DFT-r2SCAN gives Ca5MgNi4 in C2/m, no. 12 a bulk modulus B0 of 32 GPa.